Simulation summary

[DFT (r2SCAN)] pyrochlore Gd₂Ge₂O₇: Gd 5d electron count per atom (filled states) = 1.1, mean energy of the filled gadolinium 5d states measured from the valence band edge = -2.86 eV, Gd 4f electron count per atom (filled states) = 7.1, mean energy of the filled gadolinium 4f states measured from the valence band edge = -2.20 eV, Ge 4s electron count per atom (filled states) = 0.6, mean energy of the filled germanium 4s states measured from the valence band edge = -7.38 eV
[r2SCAN+rVV10] NdTe in Fm3̄m: Nd 5d electron count per atom (filled states) = 2.3, Te 5s electron count per atom (filled states) = 1.6, centre of gravity of the occupied Te 5s states with respect to the Fermi energy = -12.62 eV, Te 5p electron count per atom (filled states) = 4.4, centre of gravity of the occupied Te 5p states with respect to the Fermi energy = -4.33 eV
[DFT (r2SCAN)] Au8In3 in C2/m: Au 5d electron count per atom (filled states) = 9.7, centre of gravity of the occupied Au 5d states with respect to the Fermi energy = -4.75 eV, In 5s electron count per atom (filled states) = 1.3, centre of gravity of the occupied In 5s states with respect to the Fermi energy = -6.13 eV, In 5p electron count per atom (filled states) = 2.4, centre of gravity of the occupied In 5p states with respect to the Fermi energy = -4.28 eV
[DFT (r2SCAN)] K₂Pt(CN)₄ in Pccn: N 2p electron count per atom (filled states) = 3.6, mean energy of the filled nitrogen 2p states measured from the valence band edge = -3.26 eV
[DFT (r2SCAN)] Cu₂HgSnTeS₃ in Cm: Cu 3d electron count per atom (filled states) = 9.8, centre of gravity of the occupied Cu 3d states with respect to the Fermi energy = -2.05 eV, Hg 5d electron count per atom (filled states) = 10, centre of gravity of the occupied Hg 5d states with respect to the Fermi energy = -7.39 eV, Sn 5s electron count per atom (filled states) = 1.3, centre of gravity of the occupied Sn 5s states with respect to the Fermi energy = -8.79 eV
[r2SCAN+rVV10] Rb₃CeP₂Se₈ in P2₁/c: Rb 4p electron count per atom (filled states) = 6.0, mean energy of the filled rubidium 4p states measured from the valence band edge = -11.20 eV, Ce 5d electron count per atom (filled states) = 1.8, Ce 4f electron count per atom (filled states) = 1.2, mean energy of the filled cerium 4f states measured from the valence band edge = -0.17 eV, P 3p electron count per atom (filled states) = 2.9
[DFT (r2SCAN)] DyZnPO in R3̄m: O 2p electron count per atom (filled states) = 4.9, mean energy of the filled oxygen 2p states measured from the valence band edge = -4.54 eV
[r2SCAN+rVV10] SbPO₂Cl₆ in P2₁/c: Sb 5s electron count per atom (filled states) = 1.1, mean energy of the filled antimony 5s states measured from the valence band edge = -10.16 eV, Sb 5p electron count per atom (filled states) = 1.3, mean energy of the filled antimony 5p states measured from the valence band edge = -4.40 eV, P 3p electron count per atom (filled states) = 1.3, mean energy of the filled phosphorus 3p states measured from the valence band edge = -5.61 eV
[r2SCAN+rVV10] C16H12HgN6O4 in P-1: Hg 5d electron count per atom (filled states) = 9.9, mean energy of the filled mercury 5d states measured from the valence band edge = -5.09 eV, C 2p electron count per atom (filled states) = 2.8, mean energy of the filled carbon 2p states measured from the valence band edge = -5.06 eV, O 2p electron count per atom (filled states) = 4.5, mean energy of the filled oxygen 2p states measured from the valence band edge = -3.99 eV
[r2SCAN+U] Ba4Cr2WMoO12 in R-3m: Ba 5p electron count per atom (filled states) = 5.9, mean energy of the filled barium 5p states measured from the valence band edge = -11.95 eV, Cr 3d electron count per atom (filled states) = 4.1, mean energy of the filled chromium 3d states measured from the valence band edge = -3.38 eV, W 5d electron count per atom (filled states) = 3.0, mean energy of the filled tungsten 5d states measured from the valence band edge = -6.15 eV
[DFT (r2SCAN)] SrCuSn6 in P4/mmm: Cu 3d electron count per atom (filled states) = 9.7, centre of gravity of the occupied Cu 3d states with respect to the Fermi energy = -3.44 eV, Sn 5s electron count per atom (filled states) = 1.6, centre of gravity of the occupied Sn 5s states with respect to the Fermi energy = -6.88 eV, Sn 5p electron count per atom (filled states) = 2.6, centre of gravity of the occupied Sn 5p states with respect to the Fermi energy = -3.23 eV
[DFT (r2SCAN)] La2MgNi4Si3 in P-4m2: Si 3p electron count per atom (filled states) = 3.2, centre of gravity of the occupied Si 3p states with respect to the Fermi energy = -3.07 eV